First-principles data

The recoil ejection of F from the surface of initially bare Al(110), then modified (added F: 1.1 per nm²) (kick along the outward normal to the F atom, which has 1 F-Al bond to the surface and is outermost, 0.90 nm² cell at 0 K) was studied in r2SCAN+rVV10 on r2SCAN geometries (remark: the same calculation in r2SCAN missed its lab check on differences between elements' cohesive energies), where its energy cost of removing a neutral fluorine atom with all atomic positions fixed equals 5.54 eV. Within r2SCAN+rVV10 on r2SCAN geometries, the recoil ejection of W from the surface of W(110) surface with θ_O = 0.5 ML in threefold hollow sites and (2×1) order (outward normal kick, W site with 10 W-W and 2 W-O bonds to the surface, 1.14 Å down from the uppermost atom, 1.13 nm² surface cell at 0 K) (remark: the same calculation in r2SCAN missed its lab check on differences between elements' cohesive energies; the free atom's calculated spin isn't the real one's) is found to have an energy cost of removing a neutral tungsten atom with all atomic positions fixed of 11.80 eV.